First-principles data

[GGA-PBEsol] BaSrAgP in F-43m (remark: doubtful): low-frequency dielectric constant = 57.5
[GGA-PBEsol] Ga2CuAgO4 in P-6m2, hexagonal (remark: doubtful): low-frequency dielectric constant = 10.9
[GGA-PBEsol] B1 BeO (remark: doubtful): low-frequency dielectric constant = 176.9 [experimental value: BeO (P63mc): static permittivity = 6.6]
[GGA-PBEsol] TiO2 in P6_3/mmc, hexagonal: low-frequency dielectric constant = 7.0 [experimental value: TiO2 (rutile, P42/mnm): static permittivity = 100 (ceramic)]
[GGA-PBEsol] Rb3NbSeTe3 in R3m, rhombohedral (remark: doubtful): low-frequency dielectric constant = 9.2
[GGA-PBEsol] KTlO in C2/m: low-frequency dielectric constant = 10.2
[r²SCAN] rutile MgF2 in P42/mnm, +3% biaxial strain in the (110) plane, other dimensions held: low-frequency dielectric constant = 5.7 [experimental value: unstrained MgF2 (P42/mnm): static permittivity = 5.5]
[GGA-PBEsol] In2Ge2O7 in P4_32_12, tetragonal, constrained to the Y2Ge2O7 lattice (remark: doubtful): low-frequency dielectric constant = 15.2